DFT results

| crystal | space group | method | volume [Å³ per atom] |
|---|---|---|---|
| defect chalcopyrite zinc thiogallate | I-4, tetragonal | DFT-LDA | 20 |